First-principles data

formula, space group, system, functional, IP [eV]
ThTa₂O₇, C2/m, (20-1) surface plane, r2SCAN, 7.36
GaSiS, R-3m, (0001) surface plane, r2SCAN, 5.62